First-principles data

When tetragonal Ta3O7 (I-4m2, #119) is calculated with r²SCAN+rVV10, the net magnetic moment μ is 0.00 μ_B/atom.
We ran r2SCAN on cubic Zr2TcOs (Fm-3m, #225) and found that its ħω_p (r²SCAN) is 6.48 eV, its line resistivity at 8 nm linewidth and 300 K (square cross-section, r2SCAN) is 17.0 μΩ-cm, its phonon-limited resistivity at 77 K from the Ziman formula (r2SCAN) is 0.69 μΩ-cm, its phonon-limited (1/ρ)(dρ/dT) at T = 300 K from r2SCAN is 0.37 % per K, its electron mean free time in the Drude model at 300 K is 23.6 fs and its r2SCAN electrical resistivity anisotropy ratio (max/min) is 1.